DFT results

Interstitial Al (Al_i) diffusion in wurtzite GaN (path: the lowest for long-range travel within one plane, charge +3) was studied in DFT-PBEsol (remark: not checked against measurements), where its diffusion barrier equals 1.26 eV, its activation volume for migration (positive when the barrier increases with pressure) equals 6.2 Å3, its ∂Em/∂ε_biax in the (001) plane, tensile strain positive equals -60 meV/%, its smallest signed change in migration barrier per unit tensile strain over all orientations, uniaxial stress along [100] equals -39 meV/% and its largest (most positive) strain coefficient of the migration energy among orientations, under uniaxial tension along [100] equals 18 meV/%.